Computed values

revPBE predicts that a sheet of TiSeTe has a D(E) averaged from about 0.2 eV below to about 0.2 eV above E_F of 0.410 states/eV per atom.